Mn at the Σ7 (21-30)[0001] symmetric tilt grain boundary in hcp Ru, one solute atom per 0.61 nm² / RPBE (remark: only its sign in r2SCAN was checked against measurements; the host has moments that may be an artifact) / change in ideal work of separation per segregant atom, Rice-Wang thermodynamic model, segregant at its most favourable site on either fracture surface (negative if embrittling) -0.44 eV
W at the Σ3 (111)[1-10] symmetric tilt grain boundary in bcc Mo, one solute atom per 0.69 nm² / DFT-r2SCAN (remark: only its sign was checked against measurements) / change in ideal work of separation per segregant atom, Rice-Wang thermodynamic model, segregant at its most favourable site on either fracture surface (negative if embrittling) 0.03 eV / change in work of separation per unit area (solute at its most stable site on either fracture surface) 0.01 J/m2
W substituting for Si at the (112)[1-10] symmetric tilt grain boundary in C11b MoSi2, one solute atom per 0.82 nm² / RPBE (remark: not checked against measurements) / change in ideal work of separation per segregant atom, Rice-Wang thermodynamic model, segregant at its most favourable site on either fracture surface (negative if embrittling) 0.13 eV
Nb at the Mo(110)/N-terminated wurtzite AlN(0001̄) coincidence interface, one impurity atom per 0.84 nm², near-coincidence match of 6:5 surface cells, in-plane rotation 19.5°, misfit accommodated by straining AlN 1.4% and -0.6% / RPBE (remark: the same calculation in r2SCAN missed its lab check; an idealized interface, with no sites tried inside the AlN; includes a transfer of charge that parted faces wouldn't have) / Δ(2γ_int) per solute atom in the Rice-Wang model, solute on the AlN fracture surface (negative = embrittling) -3.37 eV
C on an interfacial Si site (coincidence interface, Si-terminated CoSi₂(111) / Ru(0001)), area per solute 0.86 nm², surface cell ratio 7:13, relative rotation 5.2°, residual Ru strain 2% / 2% / DFT-PBEsol (remark: the same calculation in r2SCAN missed its lab check; an idealized interface, with no sites tried inside the Ru; the conductor would break within itself first) / free-surface minus interface segregation energy per solute atom (Rice-Wang, negative = embrittling), with the solute on the Ru fracture surface -0.43 eV
Ag at the Σ27 (115)[1-10] symmetric tilt grain boundary in fcc Cu, one solute atom per 1.00 nm² / DFT-PBEsol (remark: only its sign in r2SCAN was checked against measurements) / change in ideal work of separation per segregant atom, Rice-Wang thermodynamic model, segregant at its most favourable site on either fracture surface (negative if embrittling) -0.26 eV
B segregant at the Al-terminated Ir(111)/α-Al₂O₃(0001) coincidence interface, one impurity atom per 0.77 nm², near-coincidence match of 3:1 surface cells, in-plane rotation 30°, misfit accommodated by straining Al₂O₃ -1.1% and -1.1% / RPBE (remark: the same calculation in r2SCAN missed its lab check; an idealized interface, with no sites tried inside the Al2O3; the cell's two interfaces act on each other across the thin layer) / free-surface minus interface segregation energy per solute atom (Rice-Wang, negative = embrittling), with the solute on the Ir fracture surface 0.28 eV
Cl substituting for Ni at the coincidence interface of Pnma NiSi(010) with Ta-terminated WC-type TaN(0001), one solute atom per 1.42 nm², matched at 5:19 surface cells, rotated by 7.4°, TaN strained by 3.5% and -3% / RPBE (remark: the same calculation in r2SCAN missed its lab check; an idealized interface, with no sites tried inside the TaN; the conductor would break within itself first) / Δ(2γ_int) per solute atom in the Rice-Wang model, solute on the TaN fracture surface (negative = embrittling) -4.24 eV
Co at the Mo(110)/TiN(111) coincidence interface with Ti-terminated TiN, one impurity atom per 0.98 nm², near-coincidence match of 14:13 surface cells, in-plane rotation 0.8°, misfit accommodated by straining TiN 0.2% and -2.7% / RPBE (remark: the same calculation in r2SCAN missed its lab check; an idealized interface, with no sites tried inside the TiN) / free-surface minus interface segregation energy per solute atom (Rice-Wang, negative = embrittling), with the solute on the Mo fracture surface -0.23 eV
Cl impurity at a coherent Ir(111)–Ru(0001) interface, area per solute 0.77 nm², surface cell ratio 1:1, relative rotation 0°, residual Ru strain 0.5% / 0.5% / DFT-PBEsol (remark: the same calculation in r2SCAN missed its lab check; an idealized interface, with no sites tried inside the Ru; the conductor would break within itself first) / free-surface minus interface segregation energy per solute atom (Rice-Wang, negative = embrittling), with the solute on the Ir fracture surface -5.33 eV
B at the coincidence interface of Cu(111) with bcc Ta(110), one solute atom per 0.78 nm², matched at 14:10 surface cells, rotated by 10.2°, Ta strained by 3.1% and -2.7% / DFT-r2SCAN (remark: this method missed its lab check; an idealized interface, with no sites tried inside the Ta; the conductor would break within itself first) / free-surface minus interface segregation energy per solute atom (Rice-Wang, negative = embrittling), with the solute on the Ta fracture surface -0.02 eV / areal change in interface separation energy caused by the solute, solute left on the Ta surface 0.00 J/m2
H at the Ir/TaN coincidence phase boundary, (111) plane of Ir against the Ta-terminated (0001) plane of WC-type TaN, one impurity atom per 1.02 nm², near-coincidence match of 16:13 surface cells, in-plane rotation 13.9°, misfit accommodated by straining TaN 2.7% and 2.7% / RPBE (remark: the same calculation in r2SCAN missed its lab check; an idealized interface, with no sites tried inside the TaN; the conductor would break within itself first) / Δ(2γ_int) per solute atom in the Rice-Wang model, solute on the TaN fracture surface (negative = embrittling) -1.22 eV
Cu at the Ru(0001)/TiN(111) coincidence interface with N-terminated TiN, one impurity atom per 1.01 nm², near-coincidence match of 16:13 surface cells, in-plane rotation 13.9°, misfit accommodated by straining TiN 0.3% and 0.3% / RPBE (remark: the same calculation in r2SCAN missed its lab check; an idealized interface, with no sites tried inside the TiN) / free-surface minus interface segregation energy per solute atom (Rice-Wang, negative = embrittling), with the solute on the Ru fracture surface -0.06 eV
hydrogen impurity at the CSL Σ9 (221)[11̄0] symmetric tilt boundary in fcc iridium, one segregated atom for every 0.89 nm² of boundary / RPBE (remark: only its sign in r2SCAN was checked against measurements) / change in ideal work of separation per segregant atom, Rice-Wang thermodynamic model, segregant at its most favourable site on either fracture surface (negative if embrittling) -0.78 eV
Zn at the coincidence interface of Cu(111) with two sheets of graphene, one solute atom per 0.66 nm², matched at 12:13 surface cells, rotated by 16.1°, graphene strained by -1.5% and -1.5% / rev-vdW-DF2 (remark: the same calculation in r2SCAN missed its lab check; an idealized interface, with no sites tried inside the graphene) / Rice-Wang strengthening energy per solute atom (negative if embrittling) with the solute on the graphene fracture surface 1.42 eV
interstitial C at the coincidence interface of Al3Sc(111) with N-terminated WC-type TaN(0001), one solute atom per 0.87 nm², matched at 1:4 surface cells, rotated by 0°, TaN strained by -1.6% and -1.6% / DFT-r2SCAN (remark: this method missed its lab check; an idealized interface, with no sites tried inside the TaN; the conductor would break within itself first; the fracture surfaces are metastable) / Δ(2γ_int) per solute atom in the Rice-Wang model, solute on the Al₃Sc fracture surface (negative = embrittling) -0.92 eV / change in work of separation per unit area, solute on the Al₃Sc fracture surface -0.17 J/m2
P at the Rh/TaN coincidence phase boundary, (111) plane of Rh against the Ta-terminated (0001) plane of WC-type TaN, one impurity atom per 1.00 nm², near-coincidence match of 16:13 surface cells, in-plane rotation 13.9°, misfit accommodated by straining TaN 1.5% and 1.5% / DFT-r2SCAN (remark: this method missed its lab check; an idealized interface, with no sites tried inside the TaN; the host has moments that may be an artifact; the conductor would break within itself first) / Δ(2γ_int) per solute atom in the Rice-Wang model, solute on the TaN fracture surface (negative = embrittling) -1.70 eV / change in work of separation per unit area, solute on the TaN fracture surface -0.27 J/m2
Mg at the coincidence interface of Cu(111) with N-terminated TiN(111), one solute atom per 0.66 nm², matched at 4:3 surface cells, rotated by 30°, TiN strained by -2.4% and -2.4% / RPBE (remark: the same calculation in r2SCAN missed its lab check; an idealized interface, with no sites tried inside the TiN; the two sides sheared, so it depends on the coverage) / Δ(2γ_int) per solute atom in the Rice-Wang model, solute on the TiN fracture surface (negative = embrittling) -0.71 eV
Cl substituting for Al at the coincidence interface of Al3Sc(111) with Ti(0001), one solute atom per 0.87 nm², matched at 1:4 surface cells, rotated by 0°, Ti strained by -1.6% and -1.6% / RPBE (remark: the same calculation in r2SCAN missed its lab check; an idealized interface, with no sites tried inside the Ti; the conductor would break within itself first) / Δ(2γ_int) per solute atom in the Rice-Wang model, solute on the Al₃Sc fracture surface (negative = embrittling) -2.04 eV
Ru(0001)/double-layer graphene coincidence interface containing H, one solute atom per 0.82 nm², matched at 13:16 surface cells, rotated by 13.9°, graphene strained by -1% and -1% / rev-vdW-DF2 (remark: the same calculation in r2SCAN missed its lab check; an idealized interface, with no sites tried inside the graphene) / Rice-Wang strengthening energy per solute atom (negative if embrittling) with the solute on the graphene fracture surface 1.71 eV
Si at the coincidence interface of Cu(111) with O-terminated α-quartz SiO2(0001), one solute atom per 0.66 nm², matched at 4:1 surface cells, rotated by 0°, SiO2 strained by 2.8% and 2.8% / RPBE (remark: the same calculation in r2SCAN missed its lab check; an idealized interface, with no sites tried inside the SiO2; the conductor would break within itself first; the bare oxygen-rich face may have a lower form) / free-surface minus interface segregation energy per solute atom (Rice-Wang, negative = embrittling), with the solute on the Cu fracture surface 1.35 eV
chlorine substituted for silicon at the (110) twin boundary in MnP-structured NiSi, one segregated atom for every 0.68 nm² of boundary / DFT-r2SCAN (remark: not checked against measurements; the fracture surfaces are metastable) / solute-induced change in the work of separation per solute atom in the Rice-Wang model, solute staying where cleavage leaves it (negative = embrittling) -2.96 eV / segregation-induced change in ideal work of fracture per unit area, solute staying at its as-cleaved site -0.70 J/m2 / free-surface segregation energy ΔE_seg^FS in NiSi, relative to the solute on a substitutional bulk site, with the solute where cleavage leaves it (negative = segregation favored) -3.44 eV
C occupying a Si site at the coincidence-site-lattice Σ5 (310)[001] symmetric tilt boundary in fluorite NiSi₂, one segregated atom for every 0.92 nm² of boundary / DFT-r2SCAN (remark: not checked against measurements; the fracture surfaces are metastable; a lower, rearranged form isn't counted; the cut leaves faces that lie above the crystal's plain ones) / change in ideal work of separation per segregant atom, Rice-Wang thermodynamic model, segregant at its most favourable site on either fracture surface (negative if embrittling) -0.18 eV / change in work of separation per unit area (solute at its most stable site on either fracture surface) -0.03 J/m2 / E_seg^FS (substitutional in bulk NiSi₂ → lowest-energy site on either fracture surface, negative = bound) -2.31 eV
Si substituting for Al at the coincidence interface of Al-terminated θ-CuAl2(001) with O-terminated α-quartz SiO2(0001), one solute atom per 1.08 nm², matched at 3:5 surface cells, rotated by 15°, SiO2 strained by 3.5% and -0.4% / DFT-r2SCAN (remark: this method missed its lab check; an idealized interface, with no sites tried inside the SiO2; the partner has distorted; the fracture surfaces are metastable; the conductor would break within itself first; the bare oxygen-rich face may have a lower form) / Δ(2γ_int) per solute atom in the Rice-Wang model, solute on the CuAl₂ fracture surface (negative = embrittling) 0.16 eV / change in work of separation per unit area, solute on the CuAl₂ fracture surface 0.02 J/m2
Cu at the Ir(111)/α-quartz SiO₂(0001) coincidence interface with O-terminated SiO₂, one impurity atom per 0.83 nm², near-coincidence match of 13:4 surface cells, in-plane rotation 13.9°, misfit accommodated by straining SiO₂ -0.4% and -0.4% / DFT-r2SCAN (remark: this method missed its lab check; an idealized interface, with no sites tried inside the SiO2; the partner has distorted; the fracture surfaces are metastable; the bare oxygen-rich face may have a lower form) / free-surface minus interface segregation energy per solute atom (Rice-Wang, negative = embrittling), with the solute on the Ir fracture surface 0.54 eV / areal change in interface separation energy caused by the solute, solute left on the Ir surface 0.10 J/m2
interstitial N at the metastable form of the coincidence interface of Al-terminated θ-CuAl2(001) with N-terminated WC-type TaN(0001), one solute atom per 1.08 nm², matched at 3:15 surface cells, rotated by 15°, TaN strained by 0.1% and -3.7% / DFT-PBEsol (remark: the same calculation in r2SCAN missed its lab check; an idealized interface, with no sites tried inside the TaN; the clean interface may be only metastable; a lower structure may exist; the fracture surfaces are metastable; the conductor would break within itself first) / Δ(2γ_int) per solute atom in the Rice-Wang model, solute on the CuAl₂ fracture surface (negative = embrittling) -0.01 eV
Σ3 (112)[11̄0] symmetric tilt CSL boundary in CsCl-type RuAl with Ru substituted by Si, one segregated atom for every 0.87 nm² of boundary / DFT-r2SCAN (remark: not checked against measurements; the host has moments that may be an artifact) / change in ideal work of separation per segregant atom, Rice-Wang thermodynamic model, segregant at its most favourable site on either fracture surface (negative if embrittling) -2.17 eV / change in work of separation per unit area (solute at its most stable site on either fracture surface) -0.40 J/m2 / E_seg^FS (substitutional in bulk RuAl → lowest-energy site on either fracture surface, negative = bound) -3.02 eV
B at the coincidence interface of Ru(0001) with Si-terminated 3C-SiC(111), one solute atom per 0.76 nm², matched at 4:3 surface cells, rotated by 30°, SiC strained by 1.4% and 1.4% / RPBE (remark: the same calculation in r2SCAN missed its lab check; an idealized interface, with no sites tried inside the SiC; a lower, rearranged form isn't counted; includes a transfer of charge that parted faces wouldn't have) / Δ(2γ_int) per solute atom in the Rice-Wang model, solute on the SiC fracture surface (negative = embrittling) -0.24 eV
Cl substituting for W at the (103)[010] symmetric tilt grain boundary in C11b WSi2, one solute atom per 1.00 nm² / DFT-r2SCAN (remark: not checked against measurements; a lower, rearranged form isn't counted) / change in ideal work of separation per segregant atom, Rice-Wang thermodynamic model, segregant at its most favourable site on either fracture surface (negative if embrittling) -6.16 eV / change in work of separation per unit area (solute at its most stable site on either fracture surface) -0.99 J/m2 / E_seg^FS (substitutional in bulk WSi₂ → lowest-energy site on either fracture surface, negative = bound) -7.48 eV
interstitial N at the coincidence interface of tetragonal WSi2(110) with Ti-terminated TiN(111), one solute atom per 0.71 nm², matched at 4:9 surface cells, rotated by 0.2°, TiN strained by 1.2% and 0.4% / RPBE (remark: the same calculation in r2SCAN missed its lab check; an idealized interface, with no sites tried inside the TiN; the conductor would break within itself first) / Δ(2γ_int) per solute atom in the Rice-Wang model, solute on the WSi₂ fracture surface (negative = embrittling) -0.76 eV
interstitial O at the coincidence interface of B20 CoSi(001) with TiN(001), one impurity atom per 0.77 nm², near-coincidence match of 4:9 surface cells, in-plane rotation 0°, misfit accommodated by straining TiN -2.4% and -2.4% / RPBE (remark: the same calculation in r2SCAN missed its lab check; an idealized interface, with no sites tried inside the TiN; the interface was relaxed in a higher electronic state; the host has moments that may be an artifact) / Δ(2γ_int) per solute atom in the Rice-Wang model, solute on the TiN fracture surface (negative = embrittling) -1.15 eV
interstitial boron at the commensurate interface between Al₃Sc(111) and the nitrogen-terminated TiN(111) surface, one impurity atom per 0.87 nm², near-coincidence match of 1:4 surface cells, in-plane rotation 0°, misfit accommodated by straining TiN -3.4% and -3.4% / DFT-r2SCAN (remark: this method missed its lab check; an idealized interface, with no sites tried inside the TiN; the conductor would break within itself first) / Δ(2γ_int) per solute atom in the Rice-Wang model, solute on the Al₃Sc fracture surface (negative = embrittling) -1.17 eV / change in work of separation per unit area, solute on the Al₃Sc fracture surface -0.22 J/m2